First-principles data

Compound	Symmetry	Method	Shear modulus [GPa]	Young's modulus [GPa]
Cs₂Na₂SnSi₁₁As₁₀P₂	Pm	r²SCAN	18	45
NaTaW₂N₄	R3̄m	r2SCAN+rVV10	151	379
HgBeSe₂	I4̄2d	r2SCAN+rVV10	29	76
TaW2Pd	P4/mmm	r²SCAN	116	303
Tb₂CdTe₄	Fd3̄m	r2SCAN+rVV10	14	38
Hf₃Zr₃W₄N₆S₈Br₄F₂	R3	r²SCAN	20	50
monoclinic indium orthovanadate	C2/m	r2SCAN+rVV10	39	107
BiZnO2F	P4mm	r2SCAN+rVV10	32	85
HfTiMo	P3m1	r²SCAN	41	113
rutile iridium(IV) oxide	-	r²SCAN	109	291
Li₃Cu	Fm3̄m	GGA-PBEsol	7	20
Ni₅GeBi	I4/mmm	LDA	70	183
Ta3Sn	Pm-3n	r²SCAN	39	110
BaCdO₂	P3₂21	r²SCAN	18	50
CsAuTlIn₃	P4/nmm	r2SCAN+rVV10	10	27
V₇(BO₃)₈	R3̄	r2SCAN+U	93	232
LiB	R-3m	r2SCAN+D4	39	87
Ge₂Te₃	R3̄m	r2SCAN+D4	7	19
LaSCl	R-3m	r2SCAN+rVV10	11	29
ZnTaSi₂N₄	P6̄m2	r²SCAN	91	218
K2CaOsO6	Fm-3m	r2SCAN+U	52	131
Y3Ge5Br	Pmmn	r2SCAN+rVV10	47	114
TiWC	P4/nmm	r²SCAN	140	355
PdPt₂Ag₁₂Au₂₁	P3̄m1	r²SCAN	30	84
W4Ni2Rh3Ir7	Pm	r²SCAN	158	410
Cs2TeO4	Pnma	r2SCAN+rVV10	10	27
GdHS	P6̄m2	r²SCAN	70	169
RbKBiNbO₆	Pc	r²SCAN	73	178
In3GaS6	I41/amd	r2SCAN+rVV10	27	72
ErScNi	I41/amd	r²SCAN	29	77
TlGa₃Mo₃O₁₁	P6₃mc	r²SCAN	88	228
TiTa₃C₄	Pm3̄m	r²SCAN	235	568